transition-state theory on optB88-vdW//r2SCAN+rVV10 predicts that tricarbonyl(trimethylenemethane)ruthenium adsorbed on a full inhibitor layer of (dimethylamino)trimethylsilane (bound by SiMe3(NMe2) → SiC3H9* + C2H6N*; 0.8 per nm²) on bare a-HfO2 (1.19 nm² cell, gas at 10 Pa) (remark: not checked against measurements; one patch of a glass that a learned potential made; with estimated vibrations) has a log10 θeq of the intact molecule at 250 °C, neglecting reactions of -2.7.
transition-state theory on optB88-vdW//r2SCAN+rVV10 gives H2 adsorbed on methylated amorphous SiO2 (a model of SiOCH), with 2.8 Si-CH3 and 1.4 OH per nm², carrying the product of O-H* + Mo(MeCp)(CO)2(NO) → O-Mo(CO)2(NO)* + MeCpH (1.45 nm² cell, gas at 10 Pa) (remark: not checked against measurements; one patch of a glass that a learned potential made; the slab may have a lower form) a log10 θeq of the intact molecule at 250 °C, neglecting reactions of -10.1.